Simulation summary

r2SCAN predicts that InMg3 [I4/mmm] (remark: metallic, and in good metals electrons carry most of the heat) has a bulk over shear modulus of 2.11, a longitudinal sound speed of 4.55 km/s, a transverse sound speed of 2.45 km/s, a mean sound speed of 2.74 km/s, a Debye temperature of 289 K and a minimum lattice thermal conductivity of 0.66 W/(m K).
r2SCAN predicts that CuRuLa2N [P4/mmm] has a theoretical band gap of 0.00 eV.